With r2SCAN meta-GGA, we obtain for PrCu2Si2 [I4/mmm] a magnetic moment of 0.4 μB per atom.
Calculations on a neutral In vacancy defect in Fr2AgInCl6 [Fm-3m] (supercell size: 40 atoms) with DFT-LDA (remark: doubtful: the moment doesn't fit the electron count, so bands are partly filled on this k-mesh) yield a net spin moment of the cell of 1.634 μB and a largest spin moment on one atom of 0.176 μB.
With r2SCAN meta-GGA, we obtain for the (100) facet of Nb2Al3 [C2/m] (10.4 Å thick film) a surface energy of 1.9 J/m².
With DFT-LDA, we obtain for Sc4Ag2ZnGa [R-3m] (remark: doubtful: it includes the strain energy of another functional's geometry) a formation energy of -0.4 eV per atom.
Calculations on GeSeO [P31] with r2SCAN meta-GGA yield an energy of mixing from GeO2 and GeSe2 in the P3121 structure of 85.99 meV/atom.
With HSE06 hybrid DFT, we obtain for Ti2Au3 [P4/nmm] a density of states within about 0.2 eV of the Fermi level of 0.321 states/eV per atom, a spin polarisation near the Fermi level of 14.33 % and a largest spin moment on one atom of 0.609 μB.
With MS0, we obtain for the (100) facet of Cr2As [P4/nmm] (8.7 Å thick film) (remark: doubtful) a work function of 4.2 eV.
With DFT-LDA, we obtain for a 2D slab of PbMnBr4 [P2/m] (1 monolayer) an electron affinity of 4.2 eV.
With DFT-LDA, we obtain for the (100) facet of VGa3 [I4/mmm] (9.2 Å thick film) a density of states within about 0.2 eV of the Fermi level of 0.656 states/eV per atom.
Calculations on MnSb2 [Pa-3] with BEEF-vdW yield a magnetic moment of 1.0 μB per atom.
Calculations on Ni4Al2Si5Ge [P1] with r2SCAN meta-GGA yield a density of 5.287 g/cm³, a mean distance to the nearest neighbour of 2.378 Å, a lattice constant a of 5.499 Å, a lattice constant b of 5.506 Å, a lattice constant c of 5.886 Å and a mean distance from Ge to its 4 nearest neighbours of 2.444 Å.
With r2SCAN meta-GGA, we obtain for Na2Li2V4SeS7 [Cm] a hole mass (harmonic mean over directions) of 1.087 m_e and an energy of mixing from NaLiV2S4 and NaLiV2Se4 in the P-3m1 structure of 4.677 meV/atom.
When undoped CdSnAs2 (chalcopyrite, I-42d) is measured, the band gap is 0.26 eV (298 K). With HSE06 hybrid DFT, we obtain for Pb at the Sn position in chalcopyrite CdSnAs2 (substituted fraction x = 1/10) (remark: doubtful) a computed widest gap near the Fermi level of 0.232 eV and a computed gap between filled and empty levels of 0.232 eV.
With GGA-PBEsol, we obtain for Ta at the Ti position in half-Heusler TiPtGe [F-43m] (substituted fraction x = 1/8) a substitution energy of 1.7 eV.
Calculations on a neutral Ni-on-Zr antisite defect in Zr3Ni4Si2 [P31m] (supercell size: 27 atoms) with HSE12s+SOC yield a density of states within about 0.4 eV of the Fermi level of 0.525 states/eV per atom.
With HSE06 hybrid DFT, we obtain for the (0001) facet of Fr2ThI6 [P-3m1] (13.7 Å thick film) a mean distance to the nearest neighbour of 3.303 Å, a distance between the film's outermost nuclei of 10.76 Å and a shortest distance between two atoms of 3.055 Å.
With r2SCAN meta-GGA, we obtain for Pb substituting for Al in Ni3ZnAl2 [P4/mmm] (1 in 8) a density of states within about 0.4 eV of the Fermi level of 0.486 states/eV per atom.
With HSE06 hybrid DFT, we obtain for Mn at the Mo position in majindeite (Mg2Mo3O8) (substituted fraction x = 1/6) (remark: doubtful: a label or description may not fit the structure that was computed) a computed widest gap near the Fermi level of 1.595 eV, a computed gap between filled and empty levels of 1.595 eV, a net spin moment of the cell of 1 μB and a largest spin moment on one atom of 2.287 μB.
Calculations on a neutral O vacancy defect (next to 4 Zn) in MgCd2Zn2O5 [I-4m2] (vs. pure elements, 50 atoms/cell) with HSE06 hybrid DFT (remark: doubtful: it includes the strain energy of another functional's geometry) yield a formation energy of 4.0 eV.
With DFT-LDA, we obtain for SbSe2 [P-3m1] a density of states within about 0.2 eV of the Fermi level of 0.572 states/eV per atom and a mean Fermi velocity of 4.636 10⁵ m/s.
Calculations on the (010) surface of Pb2SeTe [C2/m] (11.1 Å film) with r2SCAN meta-GGA yield an electron affinity of 4.2 eV.
Calculations on a neutral Ta-on-Ni antisite defect in TaNi [P4/mmm] (supercell size: 32 atoms) with r2SCAN meta-GGA yield a mean outward shift of the defect site's first shell of neighbours of 0.079 Å and a largest shift of a host atom of 0.085 Å.
With optB88-vdW, we obtain for VSnS3Te [P3m1] a density of states within about 0.4 eV of the Fermi level of 0.459 states/eV per atom, a spin polarisation near the Fermi level of 66.93 % and a largest spin moment on one atom of 1.241 μB.
With r2SCAN meta-GGA, we obtain for the (10-10) surface of Hf6GeAs2 [P-62m] (12.4 Å film) a mean distance to the nearest neighbour of 2.737 Å, a distance between the film's outermost nuclei of 10.88 Å and a shortest distance between two atoms of 2.659 Å.
Calculations on Nb at the Zr position in HfZrAsP [P63mc] (substituted fraction x = 1/8) with HSE06 hybrid DFT yield a substitution energy of 1.4 eV.
Calculations on a neutral Sb vacancy (site 1 of 4) in In6AlSb7 [I-4m2] (28-atom cell, from the pure elements) with GGA-PBEsol yield a formation energy of 1.8 eV.
With r2SCAN meta-GGA, we obtain for Ti substituting for Sn in Cu2SnTe3 [Cm] (1 in 5) a density of states within about 0.4 eV of the Fermi level of 0.270 states/eV per atom, a spin polarisation near the Fermi level of 11.60 %, a net spin moment of the cell of 0.788 μB and a largest spin moment on one atom of 0.698 μB.
With GGA-PBEsol, we obtain for As at the Cu position in NiAs-type SnCu (substituted fraction x = 1/16) a density of states within about 0.4 eV of the Fermi level of 0.355 states/eV per atom.
Calculations on a neutral Br-on-Cl antisite in Cs4HClBr2 [P2/m] (32-atom cell) with r2SCAN meta-GGA yield a computed widest gap near the Fermi level of 3.680 eV and a computed gap between filled and empty levels of 3.680 eV.
Calculations on a neutral Ti-on-Te antisite defect (next to 3 Mn) in TiMnTe4 [P-3m1] (supercell size: 24 atoms) with r2SCAN+rVV10 (remark: doubtful) yield a density of states within about 0.4 eV of the Fermi level of 0.447 states/eV per atom, a spin polarisation near the Fermi level of 27.06 %, a net spin moment of the cell of 11.84 μB and a largest spin moment on one atom of 3.713 μB.
With GGA-PBEsol, we obtain for MgIr2Zn6 [R-3m] a density of states within about 0.2 eV of the Fermi level of 0.280 states/eV per atom, a shear modulus (Hill average) of 67.39 GPa, a Young's modulus (Hill average) of 176.0 GPa, an elastic constant C11 of 254.0 GPa, an elastic constant C12 of 127.2 GPa and an elastic constant C13 of 74.50 GPa.
Calculations on the (100) facet of AgCu3 [P4/nmm] (8.2 Å thick film) with EAM (force field) yield a surface energy of 1.3 J/m².